Computed values

## ordered W0.5Mo0.5Ru3 (P-6m2), Mo(Ru)^{×} defect (site 2 of 2), 24-atom host supercell
GGA-PBE results
density of states within about 0.4 eV of the Fermi energy: 0.909 states/eV per atom

## CaMg2 (P63/mmc), (10-10) surface, 5.4 Å film
GGA-PBEsol results
computed band gap: 0.00 eV

## Pb3SSe2 (C2/m)
r2SCAN+rVV10 results
computed largest Eg near the Fermi energy: 0.558 eV
computed occupied-unoccupied gap: 0.558 eV

## Ga3AlAs4 (P3m1)
HSE06@PBE results
computed minimum vertical band gap: 1.391 eV
expt.: Ga0.75Al0.25As (alloy, F-43m): band gap 1.81 eV (film, 300 K, direct, reflectivity)

## Fe3Co2Ni(11-20) surface (P-3m1), 6.0 Å thick layer
GGA-PBE results
density of states within about 0.2 eV of the Fermi energy: 0.783 states/eV per atom
spin polarisation of the electronic states near the Fermi level: -60.13 %
max. atomic spin moment ms: 2.966 μB

## GeSSe (P3m1), sheet, 3 layers
PBE+D3(BJ) results
remark: doubtful
work function φ: 5.48 eV

## WRu (P-6m2), neutral W-on-Ru antisite, 36-atom cell
GGA-PBEsol results
average nearest-neighbor outward relaxation at the defect site: 0.025 angstrom
maximum host-atom displacement: 0.040 angstrom

## marcasite FeTe2(001) surface (Pnnm), 7.8 Å thick layer
r²SCAN results
remark: doubtful: the gap is so narrow that the bands may be crossed or inverted
computed band gap: 0.13 eV
expt.: bulk FeTe2 (Pnnm): band gap 0.92 eV (thermal gap)

## B1 TaC, vanadium on the Ta site, 1 of 16 replaced
GGA-PBE results
density of states within about 0.4 eV of the Fermi energy: 0.345 states/eV per atom

## CrSn2(0001) surface (P6222), 7.4 Å thick layer
GGA-PBEsol results
density of states within about 0.2 eV of the Fermi energy: 0.742 states/eV per atom
spin polarisation of the electronic states near the Fermi level: 0.62 %
max. atomic spin moment ms: 3.077 μB

## BAl3P2As2 (P3m1), neutral P-on-Al antisite (next to 4 As), 32-atom cell, from the pure elements
r²SCAN results
remark: doubtful
formation enthalpy: 2.78 eV

## AgInS2 (Pna21), (010) surface, 12.3 Å film
GGA-PBEsol results
surface energy γ: 0.38 J/m²

## CuGaAl (F-43m)
GGA-PBEsol results
frequency of the lowest Γ-point optical mode (negative values denote imaginary frequencies): 192.8 cm⁻¹

## D03 FeCo3
PET-OMat-S (machine-learned potential) results
formation energy: 0.03 eV/atom

## MoSeTe (P3m1), isolated sheet, 1 ML
PW91 results
remark: doubtful
conduction band minimum below the vacuum level: 4.07 eV

## cubic Laves phase TaCo2, Nb(Ta) defect, 1 of 8 replaced
DFT-LDA results
remark: doubtful: it includes the strain energy of another functional's geometry
substitutional energy: 0.19 eV